{"compound": "Bi6SnO12", "space_group": "R-3, #148", "method": "HSE", "computed bandgap energy [eV]": 0.00}
{"compound": "K4ZnW3O12", "space_group": "P2_12_12_1, #19", "method": "HSE", "computed bandgap energy [eV]": 6.07}
{"compound": "MgIn2SnO6", "space_group": "R3, #146", "method": "TASK", "computed bandgap energy [eV]": 3.53}
{"compound": "ScMo2O6", "space_group": "P2_1/c, #14", "method": "HSE", "computed bandgap energy [eV]": 0.61}